Simulation summary

With HSE, we obtain for Zr2InAl (space group P4/mmm, #123) (+1% biaxial strain in the (100) plane, other dimensions held) (remark: without LO-TO splitting) a highest-frequency Γ mode without LO–TO splitting of 294 cm⁻¹. With HSE, we obtain for Ge3P4 (space group Fd-3m) a volume per atom of 19.1 Å³/atom. With r²SCAN, we obtain for Pb2SnSSe2 (space group P-3m1, #164) (+2% biaxial strain in the (10-10) plane) a lowest optical-branch frequency at the BZ center (negative for an imaginary mode) of -53.27 cm⁻¹. Calculations on Ir2CuNiAl4 (space group C222, #21) with GGA-PBEsol yield a bulk modulus B0 of 194 GPa. Calculations on MgCd2BeSSe3 (space group Pm) with r²SCAN yield a computed band-gap energy of 1.66 eV. With PET-OMAD-S (machine-learned potential), we obtain for rammelsbergite (NiAs2) (space group Pnnm) a bulk modulus B0 of 120 GPa. With DFT-LDA, we obtain for In6PSb5 (space group C222, #21) (+2.25% shear strain between [100] and [010]) a computed band-gap energy of 0.00 eV. Calculations on KTlI2 (space group R3m, #160) (+1.5% uniaxial strain along [11-20]) with r²SCAN yield a volume per atom of 44.9 Å³/atom. Calculations on HfW4Se10 (space group P-3m1, #164) with GFN1-xTB (tight binding) yield an elastic stiffness constant C33 of 71.37 GPa, an elastic stiffness constant C44 of 18.90 GPa and a VRH Poisson's ratio of 0.248. Calculations on RbAuF6 (space group R-3m, #166) with r²SCAN yield a harmonic mean of the directional hole effective masses of 4.096 m0. With PET-MAD-S 1.6+D3(BJ) (machine-learned potential), we obtain for In2AsBi (space group I-42d, #122) a volume per atom of 32.4 Å³/atom. With HISS+SOC, we obtain for WZrC2 (space group R-3m, #166) a volume per atom of 11.2 Å³/atom.